Computed values

- K2Pd(CN)4 (P21/c): r2SCAN shifted to the HSE06 gap energy at which direct absorption first reaches 1 per micrometre 5.47 eV, calculated absorption threshold measured from the band-gap energy 0.00 eV, energy at which direct absorption first reaches 10 per micrometre 5.53 eV, linear absorption coefficient (direct transitions, 589 nm) 0.00 per μm, limiting efficiency of a 0.5-micrometre-thick solar cell based on the direct absorption spectrum 0.0 %
- monoclinic CsKNaF3 (P21/m, No. 11): r2SCAN shifted to the HSE06 gap energy at which direct absorption first reaches 1 per micrometre 7.85 eV, calculated absorption threshold measured from the band-gap energy 0.14 eV, energy at which direct absorption first reaches 10 per micrometre 8.75 eV, linear absorption coefficient (direct transitions, 589 nm) 0.00 per μm, limiting efficiency of a 0.5-micrometre-thick solar cell based on the direct absorption spectrum 0.0 %